Simulation summary

- TaAuO4 (No. 14): r2SCAN meta-GGA volume 11.7 A^3/atom
- K3TlP2 (Ibam): r2SCAN meta-GGA volume 32.3 A^3/atom
- ZrRhAlO5 (No. 9): r2SCAN meta-GGA volume 10.9 A^3/atom
- Ir8Fe (No. 139): r2SCAN meta-GGA volume 14.0 A^3/atom
- V2CsF6 (No. 74): r2SCAN+U volume 16.1 A^3/atom
- PdNiSi (No. 129): r2SCAN meta-GGA volume 12.6 A^3/atom
- Zn2MgP2 (No. 164): r2SCAN meta-GGA volume 17.2 A^3/atom
- SrSb2B2O7 (R32): r2SCAN meta-GGA volume 13.1 A^3/atom
- Nb4Co2N (Fd-3m): r2SCAN meta-GGA volume 13.9 A^3/atom
- CaLiP (No. 6): LAK volume 19.4 A^3/atom
- Co4MnW3B4 (No. 6): r2SCAN meta-GGA volume 9.9 A^3/atom
- ordered Hg0.5Zn0.5As2 (No. 5): r2SCAN+rVV10 volume 23.4 A^3/atom